NbMnCoGa [F4̄3m, No. 216], (110) facet, 6.2 Å thick layer / PBEsol+DMFT / largest lasting moment of a d shell in the paramagnet 3.002 μB / largest instantaneous moment of a d shell 3.288 μB
Sc₃Zn₄Al₂ [C2/m, No. 12], (110) facet, 7.7 Å thick layer / LDA (remark: doubtful: it includes the strain energy of another functional's geometry) / surface energy 1.94 J/m²
Mg2Cd2S3Se [Cmmm], neutral Se vacancy, 32-atom cell / PBEsol0 / theoretical widest gap near the Fermi level 2.165 eV / theoretical gap between filled and empty levels 2.165 eV
RhGaSe₃, neutral point defect V(Ga) in a sheet, supercell of 20 atoms / LDA / theoretical widest gap near the Fermi level 0.223 eV / theoretical gap between filled and empty levels 0.016 eV
Ni₂AuCu [P4mm, No. 99] / MACE-MPA-0 (machine-learned potential) / lowest optical phonon at the zone centre (negative if imaginary) 87.29 cm⁻¹
Y₃RhGa₃Sn₂ [P6̄2m, No. 189], (101̄0) facet, 18.6 Å thick layer / r2SCAN+SOC / density of states within about 0.2 eV of the Fermi level 0.344 states/eV per atom
L10 AuCu [P4/mmm, No. 123], point defect Ca(Cu), 1 of 16 replaced / HSE06 / substitution energy -0.55 eV
Sc₂NS [P6₃/mmc, No. 194] / HSE06 / density of states within about 0.4 eV of the Fermi level 0.301 states/eV per atom
VRuIrGa [F-43m] / MACE-MPA-0 (machine-learned potential) (remark: without LO-TO splitting) / highest zone-center phonon frequency 224 cm⁻¹
Cu₂GeS₃ [Imm2, No. 44], point defect I(S) (next to 2 Cu and 2 Ge), 1 of 15 replaced / r2SCAN / lattice constant a 3.904 Å / lattice constant b 11.15 Å / lattice constant c 5.238 Å / mean distance from the doped site to its 4 nearest neighbours 2.732 Å / change in volume per atom 3.787 %
Mn5FeCo6 [Cmmm], (010) surface, 11.9 Å film / PBEsol / surface energy 2.80 J/m²
Ba₂Ag₄InSn₃ [C222, No. 21] / HSE06 / density of states within about 0.4 eV of the Fermi level 0.441 states/eV per atom
MnTa₂S₆ [C2/m, No. 12] / r2SCAN+D3(BJ) / volume 19.2 Å³ per atom
MgPt6Bi [P4/mmm], Co substituting for Pt (next to 4 Mg and 8 Pt), 1 in 24 / r2SCAN+rVV10 / substitution energy 0.34 eV
InTeS [Cmcm] / HSE12s+SOC / theoretical band gap 0.00 eV
DyNbO4 [C2/c], (010) surface, 5.5 Å film / r2SCAN / electron affinity 5.46 eV
BaGa₂B₂O₇ [Cmcm, No. 63], neutral point defect V(B), supercell of 24 atoms / r2SCAN (remark: doubtful) / theoretical gap between filled and empty levels 0.817 eV
W₂MoCrN₄ [P6̄m2, No. 187], (112̄0) facet, 4.2 Å thick layer / r2SCAN / surface energy 2.44 J/m²
Lu₆RuO₁₂ [R3̄, No. 148] / HSE12s / largest spin moment on one atom 1.881 μB
V₅Sb₄ [I4/m, No. 87], (110) facet, 20.7 Å thick layer / r2SCAN / surface energy 0.56 J/m²
HfTa2AlC2 [P63/mmc] / MACE-MPA-0 (machine-learned potential) / formation energy -0.72 eV per atom
Sc₅CuSe₆S₂ [R3m, No. 160] / mBJ / theoretical band gap 1.27 eV
Sr₂CoZnO₂Se₂ [Cm, No. 8], neutral point defect V(Co), supercell of 32 atoms / HSE06 / theoretical gap between filled and empty levels 0.000 eV / largest spin moment on one atom 2.401 μB
La₆SiP₂Se₃ [C2/m, No. 12], neutral point defect Si(Se) (site 1 of 2), supercell of 36 atoms / r2SCAN / density of states within about 0.4 eV of the Fermi level 0.298 states/eV per atom